Formula, Symmetry, Method, Remark, Energy of mixing from TlCu2InCl6 and TlAg2InCl6 in the R-3 structure [meV/atom]
TlCuAgInCl6, R3, LDA, doubtful: the cell and its end members may not have kept one structure, 4.934